DFT results

reaction Hf(CH3)2Cp2(g) + 3 H2(g) + 2 SiH4(g) → HfSi2(s) + 9/2 C2H4(g) + 3 CH4(g) by RPBE//rev-vdW-DF2 (remark: this method missed its lab check, putting depositions too far uphill) -> ZPE-uncorrected reaction energy (electronic energies only) -3.34 eV, ΔG at 200 °C with each gas at 1 bar -3.89 eV, ΔG at 300 °C with each gas at 1 bar -4.18 eV, ΔG at 400 °C with each gas at 1 bar -4.45 eV
HfO2 (Pca21), La on Hf's site next to N on O's site, in its lowest form at each charge by HSE06 (remark: the supercell may bias an open shell's anisotropy; not checked against measurements) -> strain derivative of the defect formation energy, dE_f/dε, for biaxial tension in the (001) plane, q = +1, E_F at the VBM -252 meV/%, slope of defect formation energy vs. tensile strain, uniaxial stress along [100], charge +1, Fermi level at the valence band edge -118 meV/%
In(CH3)3/ZrN(100) (clean surface), coverage 0.73 per nm², reacted: split into InC2H6 (on N and Zr) and CH3 (on Zr), 1 In-C bond opened by r2SCAN+rVV10 (remark: this method missed its lab check; other products may be lower) -> reaction energy for chemisorption from the gas, with reaction at the surface (negative = exothermic) -2.29 eV
pristine aluminum (111) substrate, Cl atom (bonded to Al of the surface) of reacted Si2Cl6 (split into Cl5Si2 (on Al) and Cl (on Al)), coverage 0.91 per nm² by PBEsol ΔSCF on r2SCAN+rVV10 geometries (remark: not checked against measurements; other products may be lower) -> Cl 2p3/2 binding energy shift relative to Cl bonded to Si in gas-phase Si2Cl6 (work function of the adsorbate-free surface added) -4.06 eV
bare rutile SnO2(110), ordered monolayer of the alcohol C4H10O (R-OH → RO* + H*, R = butyl, H* on a surface anion) by rev-vdW-DF2 (remark: this kind of calculation missed its lab check; sensitive to the slab's thickness; at one density or more, protons moved, so the layer isn't quite the equation's product) -> surface coverage that minimizes the energy per molecule (out of 2.33, 3.11 and 4.66) 2.33 molecules/nm²
ordered Mg0.75Cd0.25Te (No. 215), Ge_Te, an ordered alloy by DD-RSH-CAM -> nearest-neighbour distance d_NN of Ge (neighbour: Cd), charge 0 2.65 Å, Ge displacement from the ideal lattice site, charge state 0 0.10 Å, nearest-neighbour distance d_NN of Ge (neighbour: Mg), charge -1 2.58 Å, Ge displacement from the ideal lattice site, charge state -1 0.15 Å, nearest-neighbour distance d_NN of Ge (neighbour: Mg), charge -2 2.52 Å, Ge displacement from the ideal lattice site, charge state -2 0.25 Å
amorphous In-Zn oxide (In:Zn = 1:3), Zn atom (bonded to 4 O; 2.63 Å from the defect) at two interstitial H from a split H2 (charge 0; as one H on metal and a hydroxyl; the metals nearest to either H are Zn at 1.6 Å, Zn at 2.3 Å, Zn at 2.4 Å, Zn at 2.4 Å and Zn at 2.6 Å) by LAK on r2SCAN geometries (remark: such values missed their lab check; a learned potential made the glass) -> C_Q(⁶⁷Zn) -14.4 MHz
IrSi (Pnma), Pd migration by the vacancy mechanism, on Ir's site, paired with a vacancy of Ir, axes b < a < c by r2SCAN -> Bader charge on Pd at the saddle point -0.58 e, transition-state palladium magnetic moment 0 μB, relaxation volume at the saddle point -1.7 Å3, minimum Pd-Si distance at the transition state 2.45 Å, minimum Pd-Ir distance at the transition state 2.77 Å
bare β-Si3N4(0001), N atom (bonded to 2 C and Si) of intact adsorbed SiH3(NiPr2), coverage 0.67 per nm² by r2SCAN ΔSCF on r2SCAN+rVV10 geometries (remark: not checked against measurements; the surface is metastable, as it has a lower form; at best metastable, as a reacted form is lower) -> N 1s CLS (reference: N bonded to 2 C and Si in SiH3(NiPr2) gas) 1.21 eV, ΔE_IS(N 1s) vs. N bonded to 2 C and Si in gaseous SiH3(NiPr2) 2.40 eV, N 1s core-level shift, final-state (screening) term, referenced to N bound to 2 C and Si in gaseous SiH3(NiPr2) -1.19 eV
amorphous In-Zn oxide (In:Zn = 1:1), H atom (of a hydroxyl; nearest O at 0.978 and 2.05 Å; its O has In at 2.26 Å (which has 5 O), In at 2.27 Å (6 O), In at 2.37 Å (6 O)) at interstitial H (charge +1; as a hydroxyl; nearest metals In at 2.6 Å, In at 2.7 Å, In at 2.7 Å, In at 2.8 Å and In at 2.9 Å) by HSE06 on r2SCAN geometries (remark: such values missed their lab check, which had only other elements; a learned potential made the glass) -> ²H quadrupolar coupling constant (C_Q) 0.261 MHz, EFG tensor asymmetry 0.03
Si(100)-(2×1), with one Br on each dimer atom, after replacing 3.4 Br per nm² by F, 1.18 nm² cell by rev-vdW-DF2//r2SCAN+rVV10 (remark: r2SCAN+rVV10 missed its lab check on level shifts) -> shift of the vacuum level from the unmodified surface, relative to the potential deep in the slab 0.31 eV
amorphous oxide of In and Ga in the atomic ratio 2:1, O atom (neighbours In at 2.10 Å (which has 6 O), In at 2.18 Å (6 O), In at 2.20 Å (4 O), In at 2.22 Å (6 O); 2.53 Å from the defect) at interstitial H (charge -1; as H on metal; nearest metals In at 1.8 Å, In at 2.3 Å, Ga at 2.5 Å, In at 3.2 Å and Ga at 3.5 Å) by HSE06 ΔSCF on r2SCAN geometries (remark: not checked against measurements; a learned potential made the glass; usually not the lowest form at this charge; without the cell's charged background, about 0.2 eV higher per unit of positive charge) -> core-electron binding energy shift ΔCEBE of O 1s from the O mean in the defect-free film -0.68 eV